First-principles data

Lu5Sc3C6 in P1
functional: LDA
remark: doubtful: it includes the strain energy of another functional's geometry
ΔE_mix vs. I-43d Sc4C3 and I-43d Lu4C3: 12.50 meV per atom